formula  space group  system  method  remark  electron band mass [m_e]
cubic PbCaZrSnO₆  No. 216  -  PBE  doubtful  0.37
trigonal In₄Al₂P₃Sb₃  No. 156  -  LAK  doubtful: the gap is so narrow that the bands may be inverted  0.09
monoclinic nickel hexathiohypodiphosphate  No. 12  +2.25% shear, axes [100] and [010]  PBE+D3(BJ)  doubtful  1.23
orthorhombic B₄N₃P  No. 44  -  LDA  -  0.32